Computed values

| crystal | system | theory | remark | result |
|---|---|---|---|---|
| substitutional Ru at the Co site 0.7 Å below the Si-terminated CoSi$_{2}$(111) surface | - | rev-vdW-DF2 | this method missed its lab check on pure metals; the thin clean slab is slightly more stable with its upper planes slid | Ru-on-Co substitutional formation energy E$_{form}$ with chemical potentials from the elemental solids (Co ferromagnetic) 0.47 eV |
| substitutional As impurity at a lattice site 2.1 Å beneath the (110) surface of Mo | - | RPBE on rescaled rev-vdW-DF2 geometries | the same calculation in rev-vdW-DF2 missed its lab check on pure metals | As-on-Mo defect formation energy E$_{f}$ (chemical potentials: gas-phase AsH$_{3}$ − 3/2 H$_{2}$ for As, elemental solid for Mo) 0.28 eV; energy of segregation from the corresponding site 4.4 Å deep to this site (negative if favorable) 0.18 eV |
| substitutional Si impurity at a lattice site 2.3 Å beneath the (111) surface of Pd | - | RPBE on rescaled rev-vdW-DF2 geometries | the same calculation in rev-vdW-DF2 missed its lab check on pure metals | substitution energy of Si for Pd relative to bulk Si and bulk Pd -1.90 eV; energy of segregation from the corresponding site 4.5 Å deep to this site (negative if favorable) -0.07 eV |
| Ru-site Re in amorphous Ru$_{50}$Ta$_{50}$ | unweighted average over sites | RPBE on r2SCAN geometries | not checked against measurements; a learned potential made the glass; only 2 sites gave a value | substitutional energy with respect to bulk rhenium and bulk ruthenium 0.38 eV |
| F in place of one Si atom 4.5 Å below the Si-terminated hexagonal MoSi2(10-11) surface | F relaxes off the site | BEEF-vdW on rescaled rev-vdW-DF2 geometries | the same calculation in rev-vdW-DF2 missed its lab check on pure metals | F-for-Si substitutional energy with μ(F) = E(HF, gas) − ½E(H$_{2}$, gas) and μ(Si) = E(solid Si) per atom 3.47 eV |
| substitutional As on the Ni site 0.7 Å below the Ni-terminated δ-Ni$_{2}$Si(100) surface | b < a < c setting, As relaxes off-site | r2SCAN+rVV10 on rescaled rev-vdW-DF2 geometries | the same calculation in rev-vdW-DF2 missed its lab check on pure metals; the clean slab may be magnetic | energy to replace one nickel atom with arsenic, referred to gaseous AsH$_{3}$ less 3/2 H$_{2}$ and to ferromagnetic solid nickel -0.60 eV |
| substitutional Ti impurity at a lattice site 2.2 Å beneath the (110) surface of Nb | - | r2SCAN+rVV10 on rescaled rev-vdW-DF2 geometries | the same calculation in rev-vdW-DF2 missed its lab check on pure metals | substitution energy of Ti for Nb relative to bulk Ti and bulk Nb 0.03 eV; energy of segregation from the corresponding site 4.6 Å deep to this site (negative if favorable) -0.04 eV |
| Ta-site Al in amorphous Ru$_{50}$Ta$_{50}$ | unweighted average over sites | PBEsol on r2SCAN geometries | not checked against measurements; a learned potential made the glass; only 2 sites gave a value | substitutional energy with respect to bulk aluminum and bulk tantalum -0.18 eV |
| Sn in place of one Al atom 4.4 Å below the Al/Ir-terminated IrAl(110) surface | - | RPBE on rescaled rev-vdW-DF2 geometries | the same calculation in rev-vdW-DF2 missed its lab check on pure metals | energy change on replacing one aluminum atom with tin (source: solid α-tin, sink: solid aluminum) 2.90 eV |
| Cl substituting for one Ru atom at a depth of 4.2 Å in Al/Ru-terminated RuAl(110) | - | BEEF-vdW on rescaled rev-vdW-DF2 geometries | the same calculation in rev-vdW-DF2 missed its lab check on pure metals | Cl-for-Ru substitutional energy with μ(Cl) = E(HCl, gas) − ½E(H$_{2}$, gas) and μ(Ru) = E(solid Ru) per atom 3.60 eV |
| N in place of one Ti atom 0.2 Å below the TiN(100) surface | nitrogen relaxes away from the ideal site | BEEF-vdW on rescaled rev-vdW-DF2 geometries | the same calculation in rev-vdW-DF2 missed its lab check on pure metals; metastable, as the impurity lies over 1 eV lower away from the site | N-on-Ti defect formation energy E$_{f}$ (chemical potentials: gas-phase NH$_{3}$ − 3/2 H$_{2}$ for N, elemental solid for Ti) 6.50 eV |
| substitutional Ti at the Ir site 0.8 Å below the Si-terminated IrSi(011) surface | shortest axis b, longest axis c | RPBE on rescaled rev-vdW-DF2 geometries | the same calculation in rev-vdW-DF2 missed its lab check on pure metals | substitution energy of Ti for Ir relative to bulk Ti and bulk Ir 0.17 eV; energy of segregation from the corresponding site 3.5 Å deep to this site (negative if favorable) 0.20 eV |
| substitutional O on one Si site 4.6 Å below the Si-terminated NiSi$_{2}$(111) surface | oxygen relaxes away from the ideal site | RPBE on rescaled rev-vdW-DF2 geometries | the same calculation in rev-vdW-DF2 missed its lab check on pure metals | ΔE for host + H$_{2}$O(g) → host with O replacing one Si + H$_{2}$(g) + Si(s) 1.94 eV |
| Ni in place of one Pt atom 2.3 Å below the Pt(111) surface | - | RPBE on rescaled rev-vdW-DF2 geometries | the same calculation in rev-vdW-DF2 missed its lab check on pure metals; magnetic, but relaxed without spin | substitutional formation energy referenced to ferromagnetic solid Ni and to solid Pt -0.28 eV |
| Ge in place of one Ti atom 4.0 Å below the Al-terminated Al3Ti(110) surface | Ge relaxes off the site | BEEF-vdW on rescaled rev-vdW-DF2 geometries | the same calculation in rev-vdW-DF2 missed its lab check on pure metals | substitution energy of Ge for Ti relative to bulk Ge and bulk Ti 2.14 eV |
| N in place of one Ta atom 0.6 Å below the N-terminated ε-TaN(10-11) surface | nitrogen relaxes away from the ideal site | BEEF-vdW on rescaled rev-vdW-DF2 geometries | the same calculation in rev-vdW-DF2 missed its lab check on pure metals; metastable, as the impurity lies over 1 eV lower away from the site | N-on-Ta defect formation energy E$_{f}$ (chemical potentials: gas-phase NH$_{3}$ − 3/2 H$_{2}$ for N, elemental solid for Ta) 2.62 eV |
| substitutional Sn at a lattice site 0.7 Å below the stepped Rh(211) surface | - | BEEF-vdW on rescaled rev-vdW-DF2 geometries | the same calculation in rev-vdW-DF2 missed its lab check on pure metals | energy change on replacing one rhodium atom with tin (source: solid α-tin, sink: solid rhodium) -1.94 eV; energy of segregation from the corresponding site 4.5 Å deep to this site (negative if favorable) -1.44 eV |
| B substituting for one Ni atom at a depth of 1.6 Å in Ni/Si-terminated NiSi(010) | b < a < c setting, B relaxes off-site | RPBE on rescaled rev-vdW-DF2 geometries | the same calculation in rev-vdW-DF2 missed its lab check on pure metals | energy to replace one nickel atom with boron, referred to gaseous BH$_{3}$ less 3/2 H$_{2}$ and to ferromagnetic solid nickel 1.37 eV; energy of segregation from the corresponding site 5.0 Å deep to this site (negative if favorable) -0.63 eV |
| Si-terminated TaSi$_{2}$(10$\bar{1}$2) with one Si atom in the surface plane replaced by W | - | rev-vdW-DF2 | this method missed its lab check on pure metals | substitution energy of W for Si relative to bulk W and bulk Si 3.04 eV; energy of segregation from the corresponding site 4.2 Å deep to this site (negative if favorable) 0.71 eV |
| Ru in place of one Si atom in the top plane of the Si-terminated MnP-type RhSi(011) surface | shortest axis b, longest axis c | RPBE on rescaled rev-vdW-DF2 geometries | the same calculation in rev-vdW-DF2 missed its lab check on pure metals | substitution energy of Ru for Si relative to bulk Ru and bulk Si 3.16 eV; energy of segregation from the corresponding site 4.2 Å deep to this site (negative if favorable) -0.66 eV |
| TiAl(110) (γ phase, Al termination) with Ta on one top-plane Al site | reference cell for Miller indices: 4 atoms | r2SCAN+rVV10 on rescaled rev-vdW-DF2 geometries | the same calculation in rev-vdW-DF2 missed its lab check on pure metals; the slab may have a lower magnetic state | substitution energy of Ta for Al relative to bulk Ta and bulk Al 1.91 eV; energy of segregation from the corresponding site 5.5 Å deep to this site (negative if favorable) 0.69 eV |
| substitutional Sb impurity at a lattice site 3.8 Å beneath the (100) surface of Ir | - | r2SCAN+rVV10 on rescaled rev-vdW-DF2 geometries | the same calculation in rev-vdW-DF2 missed its lab check on pure metals; the real surface reconstructs, unlike this one | Sb-on-Ir defect formation energy E$_{f}$ (chemical potentials: gas-phase SbH$_{3}$ − 3/2 H$_{2}$ for Sb, elemental solid for Ir) -0.17 eV |
| substitutional S at a lattice site 3.9 Å below the stepped Ru(10$\bar{1}$5) surface | - | r2SCAN+rVV10 on rescaled rev-vdW-DF2 geometries | the same calculation in rev-vdW-DF2 missed its lab check on pure metals | ΔE for host + H$_{2}$S(g) → host with S replacing one Ru + H$_{2}$(g) + Ru(s) 1.96 eV |
| Si-terminated NbSi$_{2}$(10$\bar{1}$2) with one Si atom in the surface plane replaced by In | - | r2SCAN+rVV10 on rescaled rev-vdW-DF2 geometries | the same calculation in rev-vdW-DF2 missed its lab check on pure metals | In-on-Si defect formation energy E$_{f}$ (chemical potentials: gas-phase InH$_{3}$ − 3/2 H$_{2}$ for In, elemental solid for Si) -1.46 eV; energy of segregation from the corresponding site 4.1 Å deep to this site (negative if favorable) -1.26 eV |
| substitutional P on one Si site 5.6 Å below the Si-terminated ZrSi$_{2}$(021) surface | axes c < a < b | r2SCAN+rVV10 on rescaled rev-vdW-DF2 geometries | the same calculation in rev-vdW-DF2 missed its lab check on pure metals | P-on-Si defect formation energy E$_{f}$ (chemical potentials: gas-phase PH$_{3}$ − 3/2 H$_{2}$ for P, elemental solid for Si) -0.56 eV |
| In-substituted NiAl(110) (one Al replaced in the terminating Al/Ni plane) | - | r2SCAN+rVV10 on rescaled rev-vdW-DF2 geometries | the same calculation in rev-vdW-DF2 missed its lab check on pure metals | In-on-Al defect formation energy E$_{f}$ (chemical potentials: gas-phase InH$_{3}$ − 3/2 H$_{2}$ for In, elemental solid for Al) -1.78 eV; energy of segregation from the corresponding site 4.2 Å deep to this site (negative if favorable) -1.29 eV |
| one Sc atom occupying the Al lattice site 4.9 Å below the Al/Sc-terminated (111) face of Al$_{3}$Sc | - | BEEF-vdW on rescaled rev-vdW-DF2 geometries | the same calculation in rev-vdW-DF2 missed its lab check on pure metals | substitution energy of Sc for Al relative to bulk Sc and bulk Al 0.78 eV |
| substitutional W at the Si site 5.4 Å below the Sc-terminated ScSi(010) surface | axes c < a < b | RPBE on rescaled rev-vdW-DF2 geometries | the same calculation in rev-vdW-DF2 missed its lab check on pure metals; run without spin, though it may be magnetic | substitution energy of W for Si relative to bulk W and bulk Si 3.62 eV |
| F-substituted Ti$_{5}$Si$_{3}$(0001) (one Si replaced in the terminating Si/Ti plane) | fluorine relaxes away from the ideal site | rev-vdW-DF2 | this method missed its lab check on pure metals; metastable, as the impurity lies over 1 eV lower away from the site | F-for-Si substitutional energy with μ(F) = E(HF, gas) − ½E(H$_{2}$, gas) and μ(Si) = E(solid Si) per atom 0.10 eV |
| Ta substituting for one Rh atom at a depth of 0.2 Å in Al/Rh-terminated RhAl(110) | - | BEEF-vdW on rescaled rev-vdW-DF2 geometries | the same calculation in rev-vdW-DF2 missed its lab check on pure metals | substitution energy of Ta for Rh relative to bulk Ta and bulk Rh 2.99 eV; energy of segregation from the corresponding site 4.3 Å deep to this site (negative if favorable) -0.48 eV |
| Al substituting for one Si atom at a depth of 3.4 Å in Si/Ti-terminated TiSi(210) | axes b < c < a | rev-vdW-DF2 | this method missed its lab check on pure metals | substitution energy of Al for Si relative to bulk Al and bulk Si 1.03 eV; energy of segregation from the corresponding site 5.0 Å deep to this site (negative if favorable) 0.09 eV |
| H in place of one W atom 4.4 Å below the W(110) surface | H sits at the side of the vacancy, whose formation is included | rev-vdW-DF2 | this method missed its lab check on pure metals | substitution energy (H taken from gaseous ½ H2, W returned to solid W) 3.01 eV |